r²SCAN+rVV10 run on Ba3PdBi2 in Pnma finished: volume = 37.3 Å³ per atom
r2SCAN meta-GGA run on ScTa6C3S6 in C2/m, monoclinic finished: volume = 16.0 Å³ per atom
r2SCAN meta-GGA run on Hf3ZrZn2 in P4/mmm, tetragonal finished: volume = 19.5 Å³ per atom
r2SCAN meta-GGA run on Cu3(AsF6)F6 in Im-3m, cubic finished: volume = 13.7 Å³ per atom
r²SCAN+U run on Ba(VO)2(AsO4)2 in Cc, monoclinic finished: volume = 13.1 Å³ per atom
r²SCAN+U run on BaCu2Ge3O9·H2O in Cmcm, orthorhombic finished: volume = 11.6 Å³ per atom
r²SCAN+U run on RaEu2NiO5 in Immm finished: volume = 14.5 Å³ per atom
r2SCAN meta-GGA run on CuSc6S4 in Cmcm, orthorhombic finished: volume = 18.6 Å³ per atom
r2SCAN meta-GGA run on Li3Sc2PuS6 in C2/m finished: volume = 19.1 Å³ per atom
r2SCAN meta-GGA run on Pd9AuAl2 in P4/mmm, tetragonal finished: volume = 14.8 Å³ per atom
r²SCAN+rVV10 run on Al2Se2S in C2/m, monoclinic finished: volume = 22.7 Å³ per atom
r2SCAN meta-GGA run on Na3Li2AgCl6 in C2/m finished: volume = 20.3 Å³ per atom